Compound, Case, Method, Remark, "Eth (thermochemical, 0 K) [eV]"
the gas-phase dissociative ionization e⁻ + Mg(iPr-amd)2 → Mg(iPr-amd)⁺ + iPr-amd + 2 e⁻, "iPr-amd: N,N'-diisopropylacetamidinato", B2GP-PLYP-D3(BJ)//ωB97X-D3(BJ), not checked against measurements, 10.39
gas-phase dissociative attachment (e + ZrF(OH)3 → OH⁻ + ZrF(OH)2), -, PBE0-D3(BJ)//ωB97X-D3(BJ), not checked against measurements, 3.70
gas-phase dissociative attachment (e + Mo(OH)2 → OH⁻ + Mo(OH)), -, B2GP-PLYP-D3(BJ)//ωB97X-D3(BJ), not checked against measurements, 2.60
gas-phase dissociative attachment (e + Si(GeH3)Cl3 → GeH3⁻ + SiCl3), -, r2SCAN-D4//ωB97X-D3(BJ), not checked against measurements, 1.37
the gas-phase dissociative ionization e⁻ + SiCl2(thf) → SiCl(thf) + Cl⁺ + 2 e⁻, thf: tetrahydrofuran, PBE0-D3(BJ)//ωB97X-D3(BJ), not checked against measurements, 17.35
the gas-phase dissociative electron attachment e⁻ + ZrS → Zr + S⁻, -, PBE0-D3(BJ)//ωB97X-D3(BJ), not checked against measurements; a ground state's spin is unsure; an atom's spin-orbit lowering may be too small, 3.70
CF2Br⁺ formation from gas-phase CF2BrI (e⁻ + CF2BrI → CF2Br⁺ + I + 2e⁻), -, CCSD(T)//ωB97X-D3(BJ), -, 10.40
gas-phase ion-pair formation e⁻ + AsHMe2 → AsHMe⁺ + CH3⁻ + e⁻, -, CCSD(T)//ωB97X-D3(BJ), not checked against measurements, 11.13